O₄SiSn (space group F4̄3m, cubic) / DFT-PBE (remark: doubtful) / orientationally averaged effective hole mass (harmonic average): 2.553 m_0
CdCu₄S₅ (space group R3m, rhombohedral) / DFT-PBEsol / atomic volume: 18.2 A^3/atom
HfO₄W (space group Pmn2₁, orthorhombic), biaxially strained by +1.2% in the (001) plane / DFT-PBE / computed bandgap energy: 0.00 eV
Nb2WMo3 (space group Cmm2), -3% biaxial strain in the (001) plane, other dimensions held / DFT-PBE / density of electronic states g(E) within roughly 0.2 eV on either side of the Fermi level: 0.516 states/eV per atom / strain energy per atom: 55.23 meV atom⁻¹ / mean in-plane normal stress in the tension-positive convention: -18.58 GPa
BiO₆Pb₂Ta (space group R3̄, rhombohedral) / SevenNet-0 (machine-learned potential) / lowest q = 0 optical phonon frequency ν_opt (minus sign if imaginary): -40.42 cm^-1
GeS₂Se₆Sn₃ (space group P3̄m1, trigonal) / LDA (VWN) / computed bandgap energy: 0.00 eV
Sb₂SeTe₂, freestanding sheet / DFT-PBEsol (remark: doubtful) / VBM depth below vacuum: 5.46 eV
InN₃Sc₂ (space group C2/m, monoclinic), +1.5% uniaxial deformation along [001], cell otherwise fixed / DFT-PBEsol / strain energy per atom: 2.815 meV atom⁻¹ / σ (uniaxial, tension positive): 5.397 GPa
SnP3 (space group R-3m), at 8 GPa / DFT-PBE / volume change: -14.06 %
Cs2HfI6 (space group Fm-3m) / MACE-MPA-0 (machine-learned potential) / E_form: -1.43 eV atom⁻¹
Sb₄SeTe₅ (space group P1, triclinic), biaxially strained by +3% in the (100) plane / PBE+D3(BJ) (remark: doubtful: it relaxed to a cell whose proportions differ from the given one's by over 8%) / atomic volume: 31.9 A^3/atom
HfPtS₂Se₂, freestanding sheet / hybrid DFT (HSE06) / computed bandgap energy: 1.19 eV